1. Ca2Y2S5 (P4/m): r2SCAN+rVV10 net spin moment 0.00 μ_B/atom
2. Al$_{3}$Pt$_{2}$RhSc$_{3}$ (P$\bar{6}$2m): r²SCAN net spin moment 0.00 μ_B/atom
3. (C$_{2}$H$_{6}$SBr)$_{2}$(TeBr$_{6}$) (P$\bar{1}$): r2SCAN+D4 net spin moment 0.00 μ_B/atom
4. UOTe (uranium oxytelluride) (P4/nmm): GGA-PBE net spin moment 0.67 μ_B/atom
5. Fe$_{4}$MnZnO$_{8}$ (F$\bar{4}$3m): r2SCAN+U net spin moment 1.07 μ_B/atom [measured: Mn0.5Zn0.5Fe2O4 (alloy, spinel, Fd-3m): saturation moment per atom = 1 μB]
6. LaLuO$_{3}$ (lanthanum lutetium oxide) (R$\bar{3}$c): GGA-PBE net spin moment 0.00 μ_B/atom
7. Ag$_{2}$YLaTe$_{4}$ (P$\bar{3}$m1): r2SCAN+rVV10 net spin moment 0.00 μ_B/atom
8. PdY (Cmcm): r²SCAN net spin moment 0.00 μ_B/atom